Simulation summary

In4PbTe7 in No. 31 | DFT-r2SCAN | calculated density 5.47 g/cm3 | decomposition energy (negative if stable) 18 meV atom⁻¹ | cohesive energy (E_coh) 2.81 eV per atom